* MgZrRh [Pnma], (001)-oriented surface, 12.2-Å-thick slab: r2SCAN meta-GGA surface energy per unit area 1.93 J/m^2
* zinc orthosilicate [I-42m]: DFT (PBEsol) (remark: without LO-TO splitting) highest phonon wavenumber at q = 0 (without LO–TO splitting) 892 cm⁻¹